DFT results

compound  symmetry  case  theory  remark  result
Ag4OI2  I4/mmm  -  PBE  doubtful  electronic density of states near the Fermi level (within about 0.2 eV) 0.039 states/eV per atom
Sr2MnCoO6  P4/mmm  -0.8% biaxial strain in the (100) plane  LDA  -  computed VBM–CBM gap 0.00 eV